DFT results

Calculations on VRu₂Zn (P4/mmm, No. 123) with PET-OMAD-S (machine-learned potential) yield a V/N of 13.1 A^3/atom.